First-principles data

Formula; Symmetry; Case; Theory; Formation enthalpy [eV/atom]; lab value
CeRh3; Pm-3m; -; r2SCAN; -0.66; -
Li10CuO4(O2)2; P1; -; r2SCAN; -1.53; -
Y2HfO5; Cc; -; HSE06; -3.65; -
LiMn3O2F3; C2; -; r²SCAN+U; -2.50; -
Y5Si3Te12; P2/m; -; r²SCAN+rVV10; -1.09; -
CrWO3F3; P1; -; r²SCAN+U; -2.62; -
LiPdPtZn; F-43m; -; r2SCAN; -0.62; -
Li4AgCl5; C2/m; -; r2SCAN; -1.77; -
SrBe2(PO4)2; R3; -; r2SCAN; -2.87; -
TiBr2Cl; Cmcm; -; r²SCAN+U+rVV10; -1.54; -
Li12Cu5Al3; P4mm; no spin; PBE; -0.10; -
eta-Ta2N3; Pnma; -; r2SCAN; -1.24; -
ThFeCo2Ni2; Cmmm; -; r2SCAN; -0.19; -
CsZr2Se4; P2/m; -; r²SCAN+rVV10; -1.64; -
dicobalt phosphide (Co2P); Amm2; -; r2SCAN; -0.39; Co2P (Pnma): formation enthalpy -188 kJ/mol (298 K)
Sc2Zr3Co13; P3m1; -; LDA; -0.33; -
CrVO4-type titanium(III) phosphate; -; -; r2SCAN; -2.78; -
Co2AsP5; C2/m; -; r2SCAN; -0.45; -
Rb2BeCo2O4; P4_2/nnm; -; r2SCAN; -1.58; -
RbMgRu4SiAs3; I4/mmm; -; r2SCAN; -0.52; -
ScFe6Pt6; C2/m; -; r2SCAN; -0.40; -
Cu2NiO4; Fd-3m; -; r2SCAN; -0.73; -
Ti2TaTe6; P-31m; -; r²SCAN+rVV10; -0.68; -
PtRuP2S2; P21; -; PBE; -0.64; -
cobalt monoxide (CoO); P4/nmm; -; r²SCAN+U+rVV10; -0.91; CoO (cubic, Fm-3m): formation enthalpy -239.3 kJ/mol (298 K)
BaAg2SnSe4; P2/c; -; r2SCAN; -0.71; -
CoScTe; Pnma; -; r2SCAN; -0.56; -
copper disulfide (CuS2); P4_2/mnm; -; r2SCAN; -0.13; -
Cs3MnI5; I4/mcm; -; r²SCAN+rVV10; -1.49; -
leonardsenite (MgAlF5·2H2O); -; -; r²SCAN+rVV10; -2.60; -
Ta3SiN; Cmcm; -; r2SCAN; -0.84; -
Cs3W2Cl9; R3m; -; r²SCAN+U; -1.66; Cs3W2Cl9 (phase not stated): formation enthalpy -2507 kJ/mol, or -1.856 eV/atom (298 K, combustion and solution calorimetry)